Simulation summary

* tetragonal intermetallic V3Ni2 (110) surface (space group I4/mmm), slab thickness = 3.5 Å: MEAM (force field) surface energy γ 2.13 J m-2
* Zr2TiVN4 (space group R3m), (11-20) surface, 6.2 Å film: GGA-PBEsol surface energy γ 2.61 J m-2